Compound & Case & Method & Remark & log10(θ) at adsorption-desorption equilibrium for the intact molecule, 250 °C, reactions ignored \\
\hline
a-SiO2 (4.1 OH/nm²) & tris(dimethylamino)(methyl)silane adsorbed, 1.45 nm² cell, gas at 10 Pa & transition-state theory on r2SCAN+rVV10 & not checked against measurements; one patch of a glass that a learned potential made; the slab has a lower form & -4.8 \\